Computed values

In the lab, LaNbO4 (monoclinic fergusonite-type, C2/c) shows a linear thermal expansion coefficient of 17.3 10⁻⁶/K (average below the monoclinic-tetragonal transition). We ran r²SCAN on lanthanum niobate (P2_1/c, monoclinic) and found that its fully quasi-harmonic mean linear thermal expansivity at T = 300 K computed with r2SCAN is 8.0 ppm/°C, its degree of cancellation of the positive thermal expansivity contribution by negative-γ phonon modes at T = 300 K (r2SCAN meta-GGA) is 0.00 %, its lowest principal thermal expansivity at 300 K from r²SCAN is -1.0 ppm/°C, its maximum coefficient of linear thermal expansion in any direction at 300 K (r2SCAN) is 13.3 ppm/°C and its coefficient of linear thermal expansion α along the lowest-expansion axis (300 K, r²SCAN) is -1.0 ppm/°C.

We ran r²SCAN on AlIr4Ta3 (P4/mmm, tetragonal) and found that its fully quasi-harmonic mean linear thermal expansivity at T = 300 K computed with r2SCAN is 7.7 ppm/°C, its degree of cancellation of the positive thermal expansivity contribution by negative-γ phonon modes at T = 300 K (r2SCAN meta-GGA) is 0.00 % and its thermal mismatch stress per kelvin on silicon (r2SCAN thermal expansion) is 2.29 MPa/K.

Measurements on ZnO (P63mc) find a linear thermal expansion coefficient of 4 10⁻⁶/K (zincite). We ran r²SCAN on wurtzite ZnO (P63mc) and found that its fully quasi-harmonic mean linear thermal expansivity at T = 300 K computed with r2SCAN is 4.2 ppm/°C and its degree of cancellation of the positive thermal expansivity contribution by negative-γ phonon modes at T = 300 K (r2SCAN meta-GGA) is 28 %.

When Sc4SnS8 (C2/m) is calculated with r²SCAN, the fully quasi-harmonic mean linear thermal expansivity at T = 300 K computed with r2SCAN is 9.9 ppm/°C and the degree of cancellation of the positive thermal expansivity contribution by negative-γ phonon modes at T = 300 K (r2SCAN meta-GGA) is 0.00 %.

We ran r²SCAN on BeTm2B3C2 (Pmc2_1, orthorhombic) and found that its fully quasi-harmonic mean linear thermal expansivity at T = 300 K computed with r2SCAN is 6.8 ppm/°C and its degree of cancellation of the positive thermal expansivity contribution by negative-γ phonon modes at T = 300 K (r2SCAN meta-GGA) is 0.00 %.

We ran r²SCAN on Ta6Al2O11 (P-3m1, trigonal) and found that its fully quasi-harmonic mean linear thermal expansivity at T = 300 K computed with r2SCAN is 4.0 ppm/°C, its degree of cancellation of the positive thermal expansivity contribution by negative-γ phonon modes at T = 300 K (r2SCAN meta-GGA) is 2 % and its r2SCAN-calculated κ_ph/CLTE at T = 300 K is 6.62 MW/m.

We ran r²SCAN on aluminum antimonate (I4_1md, tetragonal) and found that its fully quasi-harmonic mean linear thermal expansivity at T = 300 K computed with r2SCAN is 4.7 ppm/°C, its degree of cancellation of the positive thermal expansivity contribution by negative-γ phonon modes at T = 300 K (r2SCAN meta-GGA) is 1 % and its r2SCAN-calculated κ_ph/CLTE at T = 300 K is 6.39 MW/m.

When Cu2Ti2B3 (Cmcm, orthorhombic) is calculated with r²SCAN, the fully quasi-harmonic mean linear thermal expansivity at T = 300 K computed with r2SCAN is 8.4 ppm/°C and the degree of cancellation of the positive thermal expansivity contribution by negative-γ phonon modes at T = 300 K (r2SCAN meta-GGA) is 0.00 %.

When CoMn3TaSc (P2_13, cubic) is calculated with r²SCAN, the fully quasi-harmonic mean linear thermal expansivity at T = 300 K computed with r2SCAN is 10.8 ppm/°C, the degree of cancellation of the positive thermal expansivity contribution by negative-γ phonon modes at T = 300 K (r2SCAN meta-GGA) is 0.00 % and the estimated high-temperature product of volumetric thermal expansion coefficient and isothermal bulk modulus (r2SCAN) is 3.45 MPa/K.

We ran r²SCAN on WY2N4 (Pnma, orthorhombic) and found that its fully quasi-harmonic mean linear thermal expansivity at T = 300 K computed with r2SCAN is 6.1 ppm/°C, its degree of cancellation of the positive thermal expansivity contribution by negative-γ phonon modes at T = 300 K (r2SCAN meta-GGA) is 1 % and its thermal pressure slope ΔP_th/ΔT from 300 to 1000 K (r2SCAN) is 2.70 MPa/K.

We ran r²SCAN on Ga12MnY4 (Im-3m, cubic) and found that its fully quasi-harmonic mean linear thermal expansivity at T = 300 K computed with r2SCAN is 18.1 ppm/°C, its degree of cancellation of the positive thermal expansivity contribution by negative-γ phonon modes at T = 300 K (r2SCAN meta-GGA) is 0.00 % and its (∂P/∂T)_V (high-T limit, r2SCAN) is 3.96 MPa/K.

We ran r²SCAN on Zn3Ag (Pnma, orthorhombic) and found that its fully quasi-harmonic mean linear thermal expansivity at T = 300 K computed with r2SCAN is 28.9 ppm/°C, its degree of cancellation of the positive thermal expansivity contribution by negative-γ phonon modes at T = 300 K (r2SCAN meta-GGA) is 0.00 % and its product of the modulus of elasticity E and the squared mean coefficient of linear thermal expansion at 300 K from r²SCAN is 55.2 J/(m³ K²).

When SnZrO4 (Cmmm, orthorhombic) is calculated with r²SCAN, the fully quasi-harmonic mean linear thermal expansivity at T = 300 K computed with r2SCAN is 3.3 ppm/°C, the degree of cancellation of the positive thermal expansivity contribution by negative-γ phonon modes at T = 300 K (r2SCAN meta-GGA) is 19 % and the r2SCAN-calculated κ_ph/CLTE at T = 300 K is 9.16 MW/m.

We ran r²SCAN on terbium metaborate (C2/c, monoclinic) and found that its fully quasi-harmonic mean linear thermal expansivity at T = 300 K computed with r2SCAN is 8.9 ppm/°C, its degree of cancellation of the positive thermal expansivity contribution by negative-γ phonon modes at T = 300 K (r2SCAN meta-GGA) is 0.00 %, its lowest principal thermal expansivity at 300 K from r²SCAN is -2.6 ppm/°C, its maximum coefficient of linear thermal expansion in any direction at 300 K (r2SCAN) is 18.0 ppm/°C and its coefficient of linear thermal expansion α along the lowest-expansion axis (300 K, r²SCAN) is -2.6 ppm/°C.

We ran r²SCAN on gallium antimonate (Cmmm, orthorhombic) and found that its fully quasi-harmonic mean linear thermal expansivity at T = 300 K computed with r2SCAN is 5.4 ppm/°C, its degree of cancellation of the positive thermal expansivity contribution by negative-γ phonon modes at T = 300 K (r2SCAN meta-GGA) is 1 % and its r2SCAN-calculated κ_ph/CLTE at T = 300 K is 6.24 MW/m.

We ran r²SCAN on Pt3CaO6 (Cmmm, orthorhombic) and found that its fully quasi-harmonic mean linear thermal expansivity at T = 300 K computed with r2SCAN is 5.3 ppm/°C, its degree of cancellation of the positive thermal expansivity contribution by negative-γ phonon modes at T = 300 K (r2SCAN meta-GGA) is 2 % and its r2SCAN-calculated κ_ph/CLTE at T = 300 K is 8.21 MW/m.